Sr2MgAg2 [P4/mbm]
functional: r2SCAN
E$_f$: -0.23 eV per atom

tetragonal Ca1 Se2 Sn1 [P4/mmm]
functional: r2SCAN
magnetization M: 0.00 Bohr magnetons per atom

Fe3Pd4 [C2/m]
functional: r2SCAN
G: 50 GPa
modulus of elasticity in tension: 137 GPa

monoclinic Al2 As3 In1 [Cc]
functional: r2SCAN+rVV10
E$_f$: -0.52 eV per atom

cubic Er1 F6 Mo1 [Fm$\bar{3}$m]
functional: r2SCAN+U
remark: 4f moments left out
magnetization M: 0.00 Bohr magnetons per atom

orthorhombic B4 Fe1 Sc1 (041) surface [Pbam], no spin
functional: r2SCAN
WF: 4.52 eV

tetragonal Ca2 Mn1 P3 Pd7 [I$\bar{4}$m2]
functional: r2SCAN
G: 45 GPa
modulus of elasticity in tension: 120 GPa

KPd2 [Fd-3m], (331) surface
functional: r2SCAN
WF: 2.96 eV

tetragonal Ca1 O4 W1 [I4$_1$/a]
functional: the Bethe-Salpeter equation (on r2SCAN's bands)
S$_1$ exciton binding energy (BSE): 1.658 eV
splitting between the lowest singlet and the first non-dark singlet: 191 meV
singlet–triplet exchange splitting of the lowest exciton: 255.2 meV

orthorhombic K1 Mg5 Pt2 (011) surface [Immm]
functional: r2SCAN+rVV10
WF: 2.70 eV

orthorhombic Ba2 S3 Zn1 [Pnma]
functional: r2SCAN
bulk modulus: 47 GPa

rhombohedral In2 Mg3 Sc3 [R3m]
functional: r2SCAN+rVV10
surface energy weighted by Wulff facet area fractions: 1.198 J/m2
flatness of the Wulff polyhedron: 1.04
elongation of the Wulff shape: 1
sphericity of the Wulff shape: 0.96
nanoparticle formation energy (size 5 nm): -0.091 eV per atom